Simulation summary

SiTi, thin (100)-oriented layer, film thickness ~7 Å by DFT (r2SCAN) => mean density of states in a window of roughly ±0.2 eV centred on E_F 0.587 states/eV per atom
orthorhombic Ca2O4Pb (space group Pbam), (010) facet, thickness t = 4.9 Å by MS2 => electron affinity 2.95 eV